First-principles data

Task: estimate the r2SCAN+rVV10 result for the ligand transfer O* + BF3 → O-BF2* + F*, which hands F to a top Si atom (originally bonded to 4 O) on a-SiO2 with 1.4 free OH/nm² (1.45 nm² slab cell) (remark: one patch of a glass that a learned potential made; the site is in a strained three-membered ring; the surface is metastable, as it has a lower form).
Answer: F-Si distance at the transition state (a bond that the reaction forms) 1.90 Å, B-O distance at the transition state (a bond that the reaction forms) 1.49 Å, B-F distance at the transition state (a bond that the reaction breaks) 1.53 Å and lower bound on the transition state's imaginary frequency 108 cm-1